Computed values

Compound	Case	Theory	Remark	C_Q(¹⁷O) [MHz]	Asymmetry parameter η of the electric field gradient tensor
amorphous InGaZnO4 generated with a cooling rate of 3 K/ps	O atom (bonded to 2 In and 1 Zn at 1.89 to 2.06 Å) (the lower in coupling of 2 such), defect-free, quenched sample 3	r²SCAN	such values missed their lab check; a learned potential made the glass	4.53	0.36